Calculated properties

Mg$_2$Y$_4$MnCrB$_2$ (I4/mmm) by HSE06 hybrid DFT => enthalpy of formation -0.09 eV/atom
HfZrW$_4$O$_{16}$ (C2/m) by rev-vdW-DF2 => enthalpy of formation -2.61 eV/atom
Ni$_3$Sn$_2$ (R$\bar{3}$m) by r²SCAN+rVV10 (remark: doubtful: it includes the strain energy of another functional's geometry) => enthalpy of formation -0.21 eV/atom; vs lab value: Ni3Sn2 (NiAs type, P63/mmc): formation enthalpy -157 kJ/mol (298 K)
Ta3Mo2 (I4/mmm) by HSE06 hybrid DFT (remark: doubtful: it includes the strain energy of another functional's geometry) => enthalpy of formation -0.19 eV/atom
NiSbO$_4$ (I4$_1$md) by rMS-RPBEl (remark: doubtful: it includes the strain energy of another functional's geometry) => enthalpy of formation -0.99 eV/atom
NaLi$_5$O$_6$ (R32) by optB88-vdW => enthalpy of formation -1.55 eV/atom
SnPbSi6C4Ge4 (Amm2) by MACE-MPA-0 (machine-learned potential) (remark: doubtful: it relaxed to a cell whose proportions differ from the given one's by over 8%) => enthalpy of formation 0.27 eV/atom
tetragonal MgAuCu2 (I4/mmm, #139) by MACE-MPA-0 (machine-learned potential) => enthalpy of formation -0.23 eV/atom
Cd$_6$Te$_5$Se (I222) by BEEF-vdW (remark: doubtful: it includes the strain energy of another functional's geometry) => enthalpy of formation -0.34 eV/atom
Nb3IrPt2 (P4/mmm) by vdW-DF-C09 (remark: doubtful: it includes the strain energy of another functional's geometry) => enthalpy of formation -0.64 eV/atom
ordered Co$_3$Al$_{1.5}$Ga$_{2.5}$ (Pm) by HSE06 hybrid DFT (remark: doubtful: it includes the strain energy of another functional's geometry) => enthalpy of formation -0.13 eV/atom
Hf$_2$Ir (I4/mmm) by r2SCAN meta-GGA => enthalpy of formation -0.74 eV/atom
MoReSe$_4$ (Cm), free-standing 2D crystal, 1 ML by rev-vdW-DF2 => enthalpy of formation -0.33 eV/atom
Nb4Co3IrPb4 (P-43m) by MS2 => enthalpy of formation -0.03 eV/atom
Ge$_2$HfTiO$_6$ (R3m) by TM (remark: doubtful: it includes the strain energy of another functional's geometry) => enthalpy of formation -2.43 eV/atom
HgHI (P1) by rev-vdW-DF2 => enthalpy of formation -0.26 eV/atom